Computed values

MnZrO3 in R3c, under biaxial strain of -3% in the (0001) plane by PBE => mean electron mass 1.63 m_e
In3GaSe4 in P3m1, [0001] axis strained uniaxially by -0.5% by LDA (remark: doubtful: the gap is so narrow that the bands may be inverted) => mean electron mass 0.05 m_e
In4Al2Sb3As3 in Pmm2 by PET-OMAD-S (machine-learned potential) => volume 29 Å³/atom
BaSnZr2O6 in Pmm2 by WC => energy of formation -3.1 eV/atom
TaNb3V2N6 in P3m1, under biaxial strain of +1.5% in the (0001) plane by PBEsol => density of states within about 0.4 eV of the Fermi level 0.193 states/eV per atom
Bi3SbTe6 in R3m, +1% biaxial strain in the (001) plane by PET-OMat-S+D3(BJ) (machine-learned potential) => volume 34 Å³/atom
Al3PAs2 in Imm2, under 3 GPa by PBE => longest distance from P to its first shell of neighbours 2.379 Å, change in volume -3.754 %
Ge3Si in P-4m2, [100] axis strained uniaxially by -0.75% by PBE => lowest optical phonon at the zone centre (negative if imaginary) 85.45 cm⁻¹